formula  symmetry  case  theory  remark  result
corundum (alumina)  -  Ge incorporated on the Al sublattice adjacent to the O self-interstitial, charge 0, spin 1/2, about C1 symmetry, nucleus: O with 3 Al at 1.83 to 2.03 Å and 1 Ge at 1.88 Å, 3.89 Å from the atom with the most spin  DD-PBE0 on HSE06 geometries  this charge is never the stable one  isotropic ¹⁷O hyperfine coupling a -22.2 MHz; axial ¹⁷O hyperfine coupling b (A∥ = a + 2b) -5.66 MHz; net spin on the atom (in its Voronoi cell) 0.029 electrons
Sn diffusion along the coincidence interface of Cu(111) with Si-terminated 3C-SiC(111)  -  matched at 13:9 surface cells, rotated by 13.9°, SiC strained by -1.4% and -1.4%  r2SCAN meta-GGA  this method missed its lab check; an idealized interface  activation energy including any defect formation (along [-101]) 1.69 eV; activation energy including any defect formation (along [1-21]) 1.69 eV; activation energy in the easiest direction minus the bulk's 0.01 eV; activation energy in the easiest direction minus the bulk's, plus the segregation energy -0.27 eV
hexagonal lanthanum oxide  P-3m1  Hf incorporated on the La sublattice adjacent to N incorporated on the O sublattice, charge 0, at a 4-fold site of O, C3v symmetry, local vibrational mode: the highest of 3, mainly a stretch of Hf-N  r2SCAN meta-GGA  its lab check passed, but had no case like this  isotope shift of the harmonic wavenumber (¹⁵N in place of ¹⁴N at the defect's N) -17.1 cm-1
OH-covered monoclinic HfO2(-111) (2.3 terminal OH nm⁻², 2.3 bridging OH nm⁻²)  -  band of the antisymmetric Mo-F stretch of F bonded to Mo (one mode per cell) at the reacting site after the step O-H* + MoF6 → O-MoF5* + HF, simulation cell of 1.3 nm²  r2SCAN+rVV10  other bonds also changed, which the equation doesn't show; the product may have lower forms  mean length of the stretching bonds 1.843 Å; Cartesian force constant between the bond's two atoms (along the bond) 23.5 eV/Å²
monoclinic zirconia  P21/c  Cr incorporated on the Zr sublattice, charge 0, spin 1, about C1 symmetry, nucleus: O with 3 Zr at 2.06 to 2.15 Å, 2.8 Å from the atom with the most spin  HSE06 hybrid DFT  -  net p spin on the atom (in its PAW sphere) 0.005 electrons
uncovered (100) face of Si0.5Ge0.5, reconstructed into asymmetric dimers with primitive (2×2) periodicity  -  C atom (in CH3AlCl; bonded to 3 H and Al) of reacted AlMe2Cl (split into CH3AlCl (on Ge and Si) and CH3 (on Si)), areal coverage of 0.82 per square nanometer  PBEsol ΔSCF on r2SCAN+rVV10 geometries  its lab check passed, but had no case like this; one random arrangement of the alloy; other products may be lower  core-level C 1s binding energy (from the vacuum level of the adsorbate-free surface, calibrated to one measured line) 288.84 eV
the reaction Ni(CH2CHCH2)(Cp)* → Ni(CH2CHCH)(Cp)* + H* on Si-terminated NiSi2(111) precovered with 5.2 I per nm²  -  1.15 nm² cell  harmonic transition-state theory on r2SCAN+rVV10//rev-vdW-DF2  the same calculation in rev-vdW-DF2 missed its lab check on clean surfaces' barriers; the barrier may be too high, as the path starts above the reactants' lowest state; the barrier may be too low, as DFT didn't follow the whole path; any barrier to entering the layer is left out; may be too fast, as any rise to the separated fragments isn't counted  log10 of the reaction probability per collision from the gas (300 °C, if the layer doesn't block it) -2.0
tetragonal Ta (tantalum)  P42/mnm  Be in solid solution  r2SCAN meta-GGA  this method missed its lab check  equilibrium activation energy of diffusion as an interstitial, from its most stable site 1.90 eV
In–N bond cleavage in InCl2(H2O)-NH2 (a cluster model of InN) by OH⁻ in aqueous solution  -  hydrolysis in 1 M etchant with 3 extra explicit solvent waters  ωB97M-V/SMD//B3LYP-D4  this method missed its lab check; includes the metal's uptake of water; the metal may hold too few waters  electronic energy of the product complex relative to the separated reactants -93.4 kJ/mol
wet-etch step in which aqueous F⁻ with NH4⁺ cleaves the Si-Si bond of SiF3-SiH3 (cluster model of Si)  -  3 extra explicit H2O, [preassociated etchant] = 1 M, associative mechanism  r2SCAN-D4/SMD//B3LYP-D4  this method missed its lab check  Gibbs energy of the reactant complex relative to the separated reactants (25 °C) 26.7 kJ/mol; Gibbs energy of the first intermediate relative to the separated reactants (adduct, 25 °C) -26.4 kJ/mol; Gibbs energy of the second transition state relative to the separated reactants (Si-O forms, 25 °C) -0.2 kJ/mol; Gibbs energy of the second intermediate relative to the separated reactants (adduct, 25 °C) -5.7 kJ/mol; Gibbs energy of the third transition state relative to the separated reactants (Si-Si breaks, 25 °C) 50.5 kJ/mol; Gibbs energy of the third intermediate relative to the separated reactants (with the bond broken and a new group on the center, 25 °C) 29.3 kJ/mol
amorphous Ga-Zn oxide (Ga:Zn = 5:1)  -  O atom (bonded to 2 Ga and 1 Zn; 3.34 Å from the defect) at an O vacancy with one H 3.9 Å away (charge +1; as H on metal; the missing O was bonded to 3 Ga; the metals nearest to the vacant site are Ga at 1.8 Å, Ga at 2.1 Å, Ga at 2.4 Å, Ga at 2.9 Å and Ga at 3.2 Å)  r2SCAN meta-GGA  not checked against measurements; a learned potential made the glass; without the cell's charged background, about 0.2 eV higher per unit of positive charge; with the core hole its sign may differ  initial-state O 1s binding-energy shift (relative to its element's mean in the defect-free film) 0.06 eV; initial-state O 1s binding-energy shift (relative to the same atom without the defect) 0.01 eV
tetragonal rutile tin dioxide  -  Re incorporated on the Sn sublattice, M_tot = 2 μ_B at q = +1, M_tot = 3 μ_B at q = 0  r2SCAN meta-GGA  one charge would lose its carrier to a band; from an extrapolated curve; such barriers missed their lab check, and real ones can be far lower  classical capture barrier from the configuration-coordinate curves (hole capture at charge 0) 0.40 eV